First-principles data

Q: What does r2SCAN+rVV10 give for a single Ir adatom on Mg(0001) (remark: the adatom is metastable, as it's lower once it enters or rearranges the surface)?
A: The distance to the nearest Mg atom (at its lowest site) is 2.44 Å, the height above the clean surface's outermost atom (at its lowest site) is 1.37 Å and the magnitude of its Hirshfeld spin moment (at its lowest site) is 0.00 μB.

Task: estimate the optB86b-vdW result for a bilayer of ZrSSe (S-Zr-Se from the bottom) on ZrS2 in AbC AcB stacking (sites lettered from the bottom, anions in capitals, strained to a common lattice) (remark: not checked against measurements).
Answer: valence band maximum relative to the vacuum above -5.900 eV and conduction band minimum relative to the vacuum above -5.402 eV

Q: What does rev-vdW-DF2 on r2SCAN+rVV10 geometries give for the reaction Si-O + H2 → Si-H + H-O of one molecule with one Si-O bond in x = 1.5 composition of a-SiOₓ modeled by Si₄₄O₆₆ (at one 1.65 Å bond picked for a low product, with the attacked Si bonded to 2 O and 2 Si, and the leaving O to 2 Si at an angle of 153° to the bond) (remark: not checked against measurements; the glass is a bond-switching model)?
A: The energy of the molecule beside the bond before it reacts (relative to the free gas and the empty glass) is 0.09 eV.

Task: estimate the RPBE result for diffusion of Ga along the Cu(111)–TaN(0001) coincidence boundary, with N-terminated WC-type TaN (4:3 coincidence cell, rotation angle 30°, TaN strained by -0.6% and -0.6%) (remark: the same calculation in r2SCAN missed its lab check; an idealized interface).
Answer: activation energy including any defect formation (along [-101]) 0.68 eV, activation energy including any defect formation (along [1-21]) 0.68 eV, activation energy in the easiest direction minus the bulk's -0.93 eV and activation energy in the easiest direction minus the bulk's, plus the segregation energy -1.00 eV